DFT results

At the DFT-r2SCAN level, orthorhombic Y3Co6Ge5 (yttrium cobalt germanide) (space group #59) shows a density of electronic states at ε_F of 0.41 per eV per atom.

According to DFT-r2SCAN, YCo6Sn6 (space group Immm) has a density of electronic states at ε_F of 0.51 per eV per atom.

According to DFT-r2SCAN, PdPt2B (space group Cmcm) has a density of electronic states at ε_F of 0.42 per eV per atom.

According to r2SCAN+rVV10, monoclinic LaY5Te6 (lanthanum yttrium telluride) (space group #12) has a density of electronic states at ε_F of 0.56 per eV per atom.

According to DFT-r2SCAN, tetragonal Sc-Zr-Au compound ScZrAu2 (space group #123) has a density of electronic states at ε_F of 0.64 per eV per atom.

At the DFT-r2SCAN level, orthorhombic Tb-Pd-In compound Tb11Pd4In9 (space group #65) shows a density of electronic states at ε_F of 0.50 per eV per atom.

At the DFT-r2SCAN level, orthorhombic Sc-Ti-Ni compound Sc2TiNi3 (space group #71) shows a density of electronic states at ε_F of 0.54 per eV per atom.

According to DFT-r2SCAN, BaZn3As3 (space group Pm-3n) has a density of electronic states at ε_F of 0.14 per eV per atom.